Calculated properties

monoclinic HfO2 [P21/c], Nb on Hf's site, in its lowest form at each charge by DD-r2SCAN (remark: the supercell may bias an open shell's anisotropy; not checked against measurements) => lowest of the three principal elastic dipole components, charge -1, Fermi level pinned to the VBM (positive = lattice dilation) 0.5 eV, middle eigenvalue of the elastic dipole tensor, charge state -1, EF at the valence band maximum (positive for lattice expansion) 2.0 eV, highest principal component of the elastic dipole tensor, P_max (charge state -1, Fermi level at the valence band maximum, positive for expansion of the host) 7.2 eV
gas-phase conversion of SiH3N(CH3)2 to SiH3OCH2CH3 via protonolysis by CH3CH2OH with release of HN(CH3)2 by PBE0-D3(BJ)//ωB97X-D3(BJ) (remark: the same calculation in ωB97M-V missed its lab check on activation energies) => activation enthalpy at 298 K relative to the separated reactants on the singlet surface 43.8 kJ/mol
amorphous In-Ga-Zn oxide (In:Ga:Zn = 2:1:3), O atom (bonded to 1 In, 1 Ga and 1 Zn; 3.34 Å from the defect) at an O vacancy (charge 0; the missing O was bonded to 1 In and 2 Zn; nearest metals Zn at 1.2 Å, In at 1.8 Å, Zn at 2.5 Å, Zn at 3.3 Å and Zn at 3.3 Å) by LAK on r2SCAN geometries (remark: such values missed their lab check; a learned potential made the glass) => ¹⁷O C_Q 4.21 MHz
amorphous SiO2 surface with 4.1 OH groups per nm², band of the symmetric Si-O stretch of O bonded to two Si (mixed with the motion of the slab's own bonds; rock of CH2 bonded to C and Si; one mode per cell) at the reacting site before the step O-H* + O-Si(nPr)Cl2* → (O)2Si(nPr)Cl* + HCl (earlier: Si(nPr)Cl3 binds at O-H and loses Cl as HCl), cell area 1.5 nm² by r2SCAN+rVV10 (remark: one small patch, and a learned potential made the glass; less sure, as it couples to atoms that were held) => assigned motion's contribution to the vibrational band 27 %
c-In2O3, V_In-Mg_In, first In site 6-coordinate by O, mean 2.18 Å, second In site 6-coordinate by O, mean 2.19 Å, spin-only moments 4 μB (charge +2) and 3 μB (charge +1) by r²SCAN (remark: the same atoms are lower as another defect; one charge would lose its carrier to a band; the host also self-traps holes; such barriers missed their lab check, and real ones can be far lower) => classical barrier for hole capture at charge state +1 (configuration-coordinate diagram) 0.21 eV
gaseous GaMe(NHtBu), name: (tert-butylamido)(methyl)gallium by G0W0@ωB97X-D3(BJ)//ωB97X-D3(BJ) (remark: not checked against measurements) => ionization energy of occupied level 13, counted from the highest, degenerate levels grouped 15.4 eV, ionization energy of occupied level 14, counted from the highest, degenerate levels grouped 15.9 eV, ionization energy of occupied level 15, counted from the highest, degenerate levels grouped 18.2 eV, ionization energy of occupied level 16, counted from the highest, degenerate levels grouped 21.8 eV, ionization energy of occupied level 17, counted from the highest, degenerate levels grouped 22.3 eV, ionization energy of occupied level 18, counted from the highest, degenerate levels grouped 23.7 eV
SiC [P6_3mc], Si PKA, primary knock-on atom with 4 bonds to carbon on one of the crystallographically distinct 4H sites, supercell of 192 atoms at 0 K, launched in the [1 -0.61 -0.39 0.7] direction, 33° from head-on to a bonded atom, along a line missing the silicon atom 3.0 Å ahead by 0.7 Å by r2SCAN molecular dynamics (remark: not checked against measurements) => displacement threshold energy Ed for creating a stable defect of any kind 77.5 eV, Ed (Frenkel defect, not necessarily of the primary knock-on atom) 84.8 eV
corundum (Al2O3), Se_O, charge +1, spin 1/2, about C2 symmetry, nucleus: Al with 6 O at 1.85 to 2.04 Å, 4.74 Å from the atom with the most spin, mean of 2 alike by HSE06 (remark: this charge is never the stable one; the isotropic part lacks core polarization) => smallest-magnitude principal component of A(²⁷Al) 3.58 MHz, intermediate-magnitude principal value of the ²⁷Al hyperfine tensor 3.61 MHz, aluminum-27 A-tensor principal value with the largest magnitude 7.15 MHz
bare Ti(0001) surface, ordered monolayer of the carboxylic acid C9H18O2 (R-COOH → RCOO* + ½ H2, R = octyl), coverage 4.49 molecules nm⁻², 1 per surface cell by r2SCAN+rVV10 on rev-vdW-DF2 geometries (remark: not checked against measurements; r2SCAN+rVV10's magnetism here may be an artefact) => φ (uncoated substrate) 4.62 eV
gas-phase reaction Ru(C2H5)(C5H5)(CO)2 + CH3SH → Ru(C2H5)(CH3S)(CO)2 + C5H6 by transition-state theory with Eckart tunneling on r2SCAN-D4//ωB97X-D3(BJ) (remark: the same calculation in ωB97M-V missed its lab check on rates; part of the path wasn't followed, so the barrier may be higher) => log10 of the bimolecular rate constant in cm³/(molecule·s) at 100 °C (high-pressure limit) -27.2, log10 of the bimolecular rate constant in cm³/(molecule·s) at 200 °C (high-pressure limit) -24.7, log10 of the bimolecular rate constant in cm³/(molecule·s) at 300 °C (high-pressure limit) -23.0, log10 of the bimolecular rate constant in cm³/(molecule·s) at 400 °C (high-pressure limit) -21.7
a W vacancy near the interface of amorphous HfO2 on monolayer WS2, 3.1 Å into the monolayer WS2 from interface 2, at a site bonded to 6 S by r2SCAN+rVV10 (remark: one site in one model; shallow levels aren't counted; includes a wider rearrangement of the stack; the carrier is trapped on other atoms nearby) => stable defect charge at EF = EV of 1L-WS2 3 e, equilibrium charge state (EF at the 1L-WS2 CBM) -3 e
Ru-doped 2H-MoTe2 (P63/mmc) with 4.17% of Mo sites substituted (5.4×10²⁰ cm⁻³), bulk layered crystal, periodic array of neutral dopants, at the undoped r2SCAN+rVV10 lattice, a competing form, site symmetry -6m2 by r2SCAN+rVV10 (remark: not checked against measurements) => energy relative to the preferred form with site symmetry mm2 0.23 eV, avg. NN bond length at the Ru atom 2.668 angstrom, distance of Ru from the ideal lattice position 0.00 angstrom, magnetic moment per impurity atom 1.98 μ_B